First-principles data

r2SCAN meta-GGA gives a substitutional vanadium impurity at the titanium site in anatase titanium dioxide (#141) (spin state with total moment 0 μB for defect charge +1 and 1 μB for defect charge 0) (remark: the carrier changes its orbital on the way; the host also self-traps holes; such barriers missed their lab check, and real ones can be far lower) a classical hole capture barrier at charge 0 from the configuration coordinate diagram of 0.51 eV and a Marcus-theory energy barrier to hole capture, initial charge 0 of 0.36 eV. HISS gives the vacancy-hydrogen pair (v_O–Hᵢ) in monoclinic hafnia (O sublattice position coordinated by 3 Hf atoms, mean separation 2.08 Å, total spin magnetization 0 μB (charge state +3), 1 μB (charge state +2)) (remark: one charge is never the lowest (negative U); the pair isn't bound at some charges; from an extrapolated curve; such barriers missed their lab check, and real ones can be far lower) a classical electron capture barrier at charge +3 from the configuration coordinate diagram of 0.27 eV. DD-r2SCAN gives a substitutional boron impurity at the beryllium site in alpha-beryllium oxide (spin state with total moment 1 μB for defect charge 0 and 0 μB for defect charge -1) (remark: one charge is never the lowest (negative U); such barriers missed their lab check, and real ones can be far lower) a classical electron capture barrier at charge 0 from the configuration coordinate diagram of 0.13 eV and a Marcus activation energy for electron capture by the defect in charge state 0 of 0.08 eV. r2SCAN meta-GGA gives a substitutional mercury impurity at the titanium site in tetragonal STO (#140) (total magnetic moment 0 μB for q = 0 and 1 μB for q = -1, metastable configuration at q = 0) (remark: one charge is never the lowest (negative U); depends on the cell's size; may include a distortion of the host itself; such barriers missed their lab check, and real ones can be far lower) a classical electron capture barrier at charge 0 from the configuration coordinate diagram of 0.12 eV, a Marcus activation energy for electron capture by the defect in charge state 0 of 0.21 eV, a classical hole capture barrier at charge -1 from the configuration coordinate diagram of 0.02 eV and a Marcus-theory energy barrier to hole capture, initial charge -1 of 0.03 eV. DD-r2SCAN gives a substitutional manganese impurity at the aluminum site in wurtzite aluminum nitride (spin state with total moment 2 μB for defect charge +2 and 3 μB for defect charge +1) (remark: such barriers missed their lab check, and real ones can be far lower) a classical hole capture barrier at charge +1 from the configuration coordinate diagram of 0.02 eV and a Marcus-theory energy barrier to hole capture, initial charge +1 of 0.01 eV. r2SCAN meta-GGA predicts that the hafnium-tungsten pair (Hf_In–W_In) in IGZO (#10) (ordered cation arrangement, In site with 6 O at 2.19 Å average plus In site with 6 O at 2.19 Å average, magnetization 1 μB in charge state +3, 2 μB in charge state +2, metastable geometry in charge state +2) (remark: the pair isn't bound at some charges; such barriers missed their lab check, and real ones can be far lower) has a classical hole capture barrier at charge +2 from the configuration coordinate diagram of 0.30 eV. HSE06 hybrid DFT predicts that As on Ge's site next to Bi on Ge's site in diamond-cubic Ge (Fd-3m) (net spin 1 μB at charge +1 and 0 μB at charge 0) (remark: one charge is never the lowest (negative U); it has rearranged away from the named sites; the carrier changes its orbital on the way; one vibration describes it poorly; such barriers missed their lab check, and real ones can be far lower) has a classical hole capture barrier at charge 0 from the configuration coordinate diagram of 0.13 eV. DD-r2SCAN gives interstitial Ru in 4H-SiC (P63mc) (net spin 1 μB at charge +1 and 0 μB at charge 0, in a metastable form at charge 0) (remark: one charge is never the lowest (negative U); a lower electronic state was found; such barriers missed their lab check, and real ones can be far lower) a classical electron capture barrier at charge +1 from the configuration coordinate diagram of 0.03 eV, a Marcus activation energy for electron capture by the defect in charge state +1 of 0.00 eV and a Marcus-theory energy barrier to hole capture, initial charge 0 of 1.50 eV. r2SCAN meta-GGA gives Co on La's site in hexagonal La2O3 (P-3m1) (net spin 2 μB at charge -2 and 1 μB at charge -3) (remark: it has rearranged away from the named sites; a real capture probably passes through an excited state; such barriers missed their lab check, and real ones can be far lower) a classical electron capture barrier at charge -2 from the configuration coordinate diagram of 0.19 eV. r2SCAN meta-GGA predicts that the fluorine-vacancy pair (F_O–v_O) in α-aluminum oxide (#167) (spin state with total moment 1 μB for defect charge +2 and 0 μB for defect charge +1) (remark: the pair isn't bound at some charges; such barriers missed their lab check, and real ones can be far lower) has a classical electron capture barrier at charge +2 from the configuration coordinate diagram of 1.48 eV, a Marcus activation energy for electron capture by the defect in charge state +2 of 1.09 eV, a classical hole capture barrier at charge +1 from the configuration coordinate diagram of 0.24 eV and a Marcus-theory energy barrier to hole capture, initial charge +1 of 0.25 eV. r2SCAN meta-GGA gives a substitutional titanium impurity at the aluminum site in zincblende aluminum arsenide (#216) (spin state with total moment 0 μB for defect charge +1 and 1 μB for defect charge 0) (remark: such barriers missed their lab check, and real ones can be far lower) a classical electron capture barrier at charge +1 from the configuration coordinate diagram of 1.54 eV, a Marcus activation energy for electron capture by the defect in charge state +1 of 1.36 eV, a classical hole capture barrier at charge 0 from the configuration coordinate diagram of 0.63 eV and a Marcus-theory energy barrier to hole capture, initial charge 0 of 0.58 eV. HSE06 hybrid DFT gives the phosphorus-oxygen pair (P_Si–Oᵢ) in quartz (silica) (#154) (total magnetic moment 1 μB for q = 0 and 0 μB for q = -1, metastable configuration at q = -1) (remark: such barriers missed their lab check, and real ones can be far lower) a classical electron capture barrier at charge 0 from the configuration coordinate diagram of 0.92 eV, a Marcus activation energy for electron capture by the defect in charge state 0 of 0.88 eV, a classical hole capture barrier at charge -1 from the configuration coordinate diagram of 1.13 eV and a Marcus-theory energy barrier to hole capture, initial charge -1 of 0.69 eV. HSE06 hybrid DFT gives a substitutional titanium impurity at the gallium site in zincblende gallium phosphide (#216) (spin state with total moment 1 μB for defect charge 0 and 2 μB for defect charge -1) (remark: such barriers missed their lab check, and real ones can be far lower) a classical electron capture barrier at charge 0 from the configuration coordinate diagram of 1.02 eV and a Marcus activation energy for electron capture by the defect in charge state 0 of 0.95 eV. r2SCAN meta-GGA predicts that a substitutional niobium impurity at the indium site in ZB indium phosphide (spin state with total moment 1 μB for defect charge +1 and 2 μB for defect charge 0) (remark: from an extrapolated curve; such barriers missed their lab check, and real ones can be far lower) has a classical hole capture barrier at charge 0 from the configuration coordinate diagram of 0.24 eV. DD-r2SCAN gives a substitutional rhenium impurity at the cadmium site in zincblende cadmium telluride (#216) (total magnetic moment 4 μB for q = +1 and 5 μB for q = 0, metastable configuration at q = +1) (remark: such barriers missed their lab check, and real ones can be far lower) a classical electron capture barrier at charge +1 from the configuration coordinate diagram of 0.43 eV, a Marcus activation energy for electron capture by the defect in charge state +1 of 0.48 eV and a Marcus-theory energy barrier to hole capture, initial charge 0 of 0.11 eV. HISS predicts that a substitutional chromium impurity at the tin site in cassiterite (tin dioxide) (spin state with total moment 1 μB for defect charge +1 and 2 μB for defect charge 0) (remark: the spin is unsure; such barriers missed their lab check, and real ones can be far lower) has a classical electron capture barrier at charge +1 from the configuration coordinate diagram of 1.22 eV, a Marcus activation energy for electron capture by the defect in charge state +1 of 1.73 eV, a classical hole capture barrier at charge 0 from the configuration coordinate diagram of 0.06 eV and a Marcus-theory energy barrier to hole capture, initial charge 0 of 0.08 eV. r2SCAN meta-GGA predicts that interstitial C in monoclinic ZrO2 (P21/c) (net spin 0 μB at charge +4 and 1 μB at charge +3, in a metastable form at charge +4) (remark: one charge is never the lowest (negative U); from an extrapolated curve; such barriers missed their lab check, and real ones can be far lower) has a classical electron capture barrier at charge +4 from the configuration coordinate diagram of 0.12 eV. HISS predicts that Cd on Ga's site next to Cd on Ga's site in wurtzite GaN (P63mc) (net spin 3 μB at charge +1 and 2 μB at charge 0) (remark: the spin is unsure; such barriers missed their lab check, and real ones can be far lower) has a classical hole capture barrier at charge 0 from the configuration coordinate diagram of 0.02 eV and a Marcus-theory energy barrier to hole capture, initial charge 0 of 0.03 eV. r2SCAN meta-GGA predicts that a substitutional mercury impurity at the magnesium site in rocksalt magnesium oxide (spin state with total moment 2 μB for defect charge +2 and 1 μB for defect charge +1) (remark: one charge would lose its carrier to a band; the carrier changes its orbital on the way; such barriers missed their lab check, and real ones can be far lower) has a classical hole capture barrier at charge +1 from the configuration coordinate diagram of 0.23 eV. DD-r2SCAN gives the germanium-carbon pair (Ge_Si–Cᵢ) in silicon-I (spin state with total moment 1 μB for defect charge +1 and 0 μB for defect charge 0) (remark: such barriers missed their lab check, and real ones can be far lower) a classical electron capture barrier at charge +1 from the configuration coordinate diagram of 1.34 eV, a Marcus activation energy for electron capture by the defect in charge state +1 of 1.26 eV and a Marcus-theory energy barrier to hole capture, initial charge 0 of 0.12 eV. HSE06 hybrid DFT predicts that B on N's site in h-BN (P63/mmc) (net spin 1 μB at charge -1 and 0 μB at charge -2) (remark: one vibration describes it poorly; such barriers missed their lab check, and real ones can be far lower) has a classical electron capture barrier at charge -1 from the configuration coordinate diagram of 0.00 eV and a Marcus activation energy for electron capture by the defect in charge state -1 of 0.00 eV. DD-r2SCAN gives the hydrogen interstitial in fluorite calcium fluoride (spin state with total moment 1 μB for defect charge 0 and 0 μB for defect charge -1) (remark: one charge is never the lowest (negative U); such barriers missed their lab check, and real ones can be far lower) a classical electron capture barrier at charge 0 from the configuration coordinate diagram of 0.72 eV and a Marcus activation energy for electron capture by the defect in charge state 0 of 0.68 eV. HISS gives Zn on Ge's site in rutile GeO2 (P42/mnm) (net spin 2 μB at charge 0 and 1 μB at charge -1, in a metastable form at charge 0) (remark: a lower electronic state was found; a real capture probably passes through an excited state; the carrier changes its orbital on the way; from an extrapolated curve; such barriers missed their lab check, and real ones can be far lower) a classical electron capture barrier at charge 0 from the configuration coordinate diagram of 0.79 eV and a classical hole capture barrier at charge -1 from the configuration coordinate diagram of 0.04 eV. HSE06 hybrid DFT gives the tantalum interstitial in β-silicon nitride (#176) (spin state with total moment 3 μB for defect charge +2 and 2 μB for defect charge +1) (remark: from an extrapolated curve; such barriers missed their lab check, and real ones can be far lower) a classical electron capture barrier at charge +2 from the configuration coordinate diagram of 2.19 eV.